Calculations on a F interstitial defect (F_i) in monoclinic ZrO2 (space group P2_1/c, monoclinic) (net magnetization 1 μB (q = 0), 0 μB (q = -1), metastable geometry for q = 0) with r²SCAN (remark: the host also self-traps holes; such energies were too low in their lab check) yield a vertical valence-band-to-defect transition energy, initial charge 0 of 2.05 eV.
With PBEsol ΔSCF on HSE06 geometries, we obtain for an In atom (bonded to 5 O at 2.06 to 2.24 Å; 2.6 Å from the defect's centre; 4.1 Å into the amorphous InGaZnO4 from the interface) at an O vacancy (charge +2; 6.5 Å into the amorphous InGaZnO4 from the interface) in a stack of a-HfO2 on a-InGaZnO4 (remark: atoms' shifts narrowly missed their lab check; one small model of the interface) an In 3d core-level shift with respect to the mean binding energy in the interior of a-InGaZnO4 without the defect of 0.56 eV, an In 3d ΔBE (initial-state part, ref. mean BE inside a-InGaZnO4 without the defect) of 0.57 eV and an In 3d final-state shift, referenced to the mean peak position in the interior of the pristine amorphous InGaZnO4 of -0.01 eV.